Computed values

According to RPBE//rev-vdW-DF2, the decomposition of chemisorbed or physisorbed CoCl2 to surface-bound CoCl and Cl on Co/Si-terminated CoSi(100) (remark: this method puts whole depositions too far uphill) has a ΔEr (each adsorbed species calculated separately) of 0.29 eV.